Calculated properties

Crystal, Case, Method, Remark, Result
amorphous Ga-Zn oxide (Ga:Zn = 2:1), "O atom (bonded to 1 Ga and 2 Zn; 2.75 Å from the defect) at an O vacancy holding two H (charge 0; as two H on metals; the missing O was bonded to 2 Ga and 1 Zn; nearest metals Ga at 2.0 Å, Zn at 2.0 Å, Ga at 2.3 Å, Ga at 3.2 Å and Ga at 3.2 Å)", LAK on r2SCAN geometries, such values missed their lab check; a learned potential made the glass, C_Q(¹⁷O) 4.39 MHz
amorphous In-Ga oxide (In:Ga = 3:1), "O atom (bonded to 2 In and 1 Ga; to 1 In and 2 Ga without the defect; 2.75 Å from the defect) at an O vacancy holding one H (charge -1; as H on metal; the missing O was bonded to 2 In and 2 Ga; nearest metals Ga at 1.8 Å, In at 2.3 Å, In at 2.6 Å, Ga at 3.4 Å and Ga at 3.5 Å)", LAK on r2SCAN geometries, "such values missed their lab check; a learned potential made the glass; the structure isn't a minimum in HSE06; it may ionize in a larger cell; metals trap two of the electrons, and in HSE06 such forms are almost never as stable as charge +1; includes a lasting rearrangement of the glass", C_Q(¹⁷O) 5.33 MHz
non-crystalline In-Ga oxide of metal composition In:Ga = 2:1, "O atom (bonded to 2 In and 1 Ga; 2.84 Å from the defect) at an O vacancy holding one H (charge +1; as H on metal; the missing O was bonded to 2 In and 2 Ga; nearest metals Ga at 1.8 Å, Ga at 2.6 Å, In at 2.7 Å, Ga at 3.5 Å and Ga at 3.5 Å)", HSE06 on r2SCAN geometries, such values missed their lab check; a learned potential made the glass; includes a lasting rearrangement of the glass, C_Q(¹⁷O) 6.10 MHz
amorphous InGaZnO_x (In/Ga/Zn molar ratio 1/3/6), "O atom (bonded to 2 Ga and 1 Zn; 2.91 Å from the defect) at an O vacancy holding two H (charge +2; as one H on metal and a hydroxyl; the missing O was bonded to 1 Ga and 3 Zn; nearest metals Ga at 1.6 Å, Zn at 2.1 Å, Zn at 2.1 Å, Zn at 2.6 Å and In at 3.4 Å)", DFT (r2SCAN), such values missed their lab check; a learned potential made the glass, C_Q(¹⁷O) 4.77 MHz; quadrupolar asymmetry parameter ηQ 0.81
non-crystalline In-Ga oxide of metal composition In:Ga = 1:5, "O atom (bonded to 1 In and 2 Ga; to 2 Ga without the defect; 2.67 Å from the defect) at interstitial H (charge -1; as H on metal; nearest metals In at 1.7 Å, Ga at 2.3 Å, Ga at 2.7 Å, Ga at 2.9 Å and Ga at 3.0 Å)", HSE06 on r2SCAN geometries, such values missed their lab check; a learned potential made the glass; usually not the lowest form at this charge; includes a lasting rearrangement of the glass, C_Q(¹⁷O) 5.43 MHz
amorphous In2O3 (a-In2O3), "O atom (bonded to 3 In; 3.18 Å from the defect) at an O vacancy with one H 3.3 Å away (charge -1; as H on metal; the missing O was bonded to 3 In; the metals nearest to the vacant site are In at 1.4 Å, In at 1.9 Å, In at 2.3 Å, In at 3.1 Å and In at 3.8 Å)", LAK on r2SCAN geometries, "such values missed their lab check; a learned potential made the glass; metals trap two of the electrons, and in HSE06 such forms are almost never as stable as charge +1", C_Q(¹⁷O) 4.18 MHz
non-crystalline In-Ga oxide of metal composition In:Ga = 1:2, "O atom (bonded to 1 In and 2 Ga; to 2 Ga without the defect; 2.63 Å from the defect) at interstitial H (charge -1; as H on metal; nearest metals Ga at 1.5 Å, Ga at 1.9 Å, Ga at 2.8 Å, In at 3.0 Å and Ga at 3.1 Å)", LAK on r2SCAN geometries, "such values missed their lab check; a learned potential made the glass; usually not the lowest form at this charge; the sign means little, as η is near 1", C_Q(¹⁷O) 5.07 MHz
amorphous In-Ga-Zn oxide (In:Ga:Zn = 1:4:1), "O atom (bonded to 1 In and 2 Ga at 1.81 to 2.09 Å), defect-free, quenched sample 5", HSE06 on r2SCAN geometries, such values missed their lab check; a learned potential made the glass, C_Q(¹⁷O) 5.42 MHz
non-crystalline In-Zn oxide of metal composition In:Zn = 1:5, "O atom (bonded to 2 In and 2 Zn at 1.95 to 2.21 Å), melt-quench model no. 6, without defects", DFT (r2SCAN), "such values missed their lab check; a learned potential made the glass; the sign means little, as η is near 1", C_Q(¹⁷O) -2.22 MHz; quadrupolar asymmetry parameter ηQ 0.97
amorphous In-Zn oxide (In:Zn = 5:1), "O atom (bonded to 2 In and 1 Zn at 1.89 to 2.09 Å), defect-free, quenched sample 5", HSE06 on r2SCAN geometries, such values missed their lab check; a learned potential made the glass, C_Q(¹⁷O) 5.67 MHz
amorphous InGaZnO_x (In/Ga/Zn molar ratio 2/3/1), "O atom (bonded to 2 Ga and 1 Zn; 2.85 Å from the defect) at an O vacancy (charge +2; the missing O was bonded to 1 In, 2 Ga and 1 Zn; nearest metals In at 2.0 Å, Ga at 2.0 Å, Zn at 2.2 Å, Ga at 2.4 Å and Ga at 3.4 Å)", HSE06 on r2SCAN geometries, such values missed their lab check; a learned potential made the glass; includes a lasting rearrangement of the glass, C_Q(¹⁷O) 5.00 MHz
non-crystalline In-Ga oxide of metal composition In:Ga = 1:1, "O atom (bonded to 3 Ga; 2.66 Å from the defect) at an O vacancy (charge +2; the missing O was bonded to 1 In and 2 Ga; nearest metals In at 2.4 Å, Ga at 2.9 Å, In at 3.3 Å, Ga at 3.4 Å and Ga at 3.5 Å)", HSE06 on r2SCAN geometries, such values missed their lab check; a learned potential made the glass; includes a lasting rearrangement of the glass, C_Q(¹⁷O) 5.05 MHz
non-crystalline Ga-Zn oxide of metal composition Ga:Zn = 1:1, "O atom (bonded to 1 Ga and 3 Zn; 2.54 Å from the defect) at interstitial H (charge -1; as H on metal; nearest metals Zn at 1.6 Å, Ga at 1.8 Å, Zn at 2.4 Å, Ga at 3.0 Å and Zn at 3.1 Å)", DFT (r2SCAN), such values missed their lab check; a learned potential made the glass; usually not the lowest form at this charge, C_Q(¹⁷O) -2.21 MHz; quadrupolar asymmetry parameter ηQ 0.79
amorphous Ga-Zn oxide (Ga:Zn = 5:1), "O atom (bonded to 2 Ga and 1 Zn; 3.60 Å from the defect) at an O vacancy holding two H (charge 0; as two H on metals; the missing O was bonded to 3 Ga; nearest metals Ga at 1.7 Å, Ga at 1.9 Å, Ga at 2.1 Å, Zn at 2.9 Å and Ga at 3.0 Å)", HSE06 on r2SCAN geometries, such values missed their lab check; a learned potential made the glass, C_Q(¹⁷O) 5.77 MHz
amorphous InGaZnO_x (In/Ga/Zn molar ratio 2/1/2), "O atom (bonded to 1 In and 3 Zn; 3.45 Å from the defect) at interstitial H (charge -1; as a hydroxyl; nearest metals Zn at 2.5 Å, In at 2.8 Å, In at 3.0 Å, In at 3.1 Å and Zn at 3.2 Å)", LAK on r2SCAN geometries, "such values missed their lab check; a learned potential made the glass; metals trap two of the electrons, and in HSE06 such forms are almost never as stable as charge +1", C_Q(¹⁷O) 2.76 MHz
non-crystalline Ga-Zn oxide of metal composition Ga:Zn = 1:5, "O atom (bonded to 4 Zn; 3.01 Å from the defect) at interstitial H (charge -1; as H on metal; nearest metals Zn at 1.6 Å, Zn at 1.7 Å, Zn at 3.1 Å, Zn at 3.5 Å and Ga at 3.5 Å)", DFT (r2SCAN), such values missed their lab check; a learned potential made the glass; usually not the lowest form at this charge; includes a lasting rearrangement of the glass, C_Q(¹⁷O) 2.27 MHz; quadrupolar asymmetry parameter ηQ 0.76